Formula & Symmetry & Case & observed & Method & Remark & Formation energy [eV per atom] \\
\hline
Ca2CoCuO4 & Immm & Immm order with 100% unlike pairs & - & r²SCAN & - & -1.95 \\
Co5PtPdNi3 & Amm2 & - & - & PET-OMat-S (machine-learned potential) & - & 0.00 \\
HgPb$_{2}$S$_{2}$I$_{2}$ & No. 12 & - & - & DFT-LDA & doubtful: it includes the strain energy of another functional's geometry & -0.64 \\
SnHg$_{2}$SiAs$_{4}$ & No. 40 & - & - & PET-OMAD-S (machine-learned potential) & - & 0.08 \\
MoSeTe & P-3m1 & - & - & rev-vdW-DF2 & - & -0.44 \\
Ir$_{2}$RuCr & No. 123 & - & - & GGA-PBEsol & - & -0.14 \\
WV2CN2 & I4/mmm, No. 139 & - & - & PET-OMat-S (machine-learned potential) & - & -0.57 \\
anti-K2NiF4-type Bi$_{2}$Ca$_{4}$O & - & - & - & DFT-LDA & doubtful: it includes the strain energy of another functional's geometry & -1.70 \\
In$_{3}$Ti$_{5}$ & No. 65 & - & - & r²SCAN & - & -0.18 \\
Ga$_{3}$InAsSb$_{3}$ & No. 38 & - & - & GGA-PBEsol & - & -0.13 \\
Sc$_{2}$CsRbS$_{4}$ & No. 187 & - & - & GGA-PBEsol & - & -1.78 \\
AuNbN2 & R-3m & - & - & r²SCAN & - & -0.48 \\
ZnAg$_{2}$GeSe$_{3}$Te & No. 38 & - & - & PET-OMAD-S (machine-learned potential) & - & -0.19 \\
NbO2 & Fm-3m & - & NbO2 (I41/a): formation enthalpy -796.2 kJ/mol, or -2.751 eV/atom (298 K) & GGA-PBEsol & - & -2.41 \\
CoIn2S4 & I-4 & - & - & GGA-PBEsol & - & -0.43 \\
Li2TlICl2 & I-42m & - & - & GGA-PBEsol & - & -1.43 \\